Calculated properties

With DFT-r2SCAN, we obtain for MnAu₄Ag (space group P4/mmm) (remark: not the ground state) a theoretical E_gap of 0.00 eV.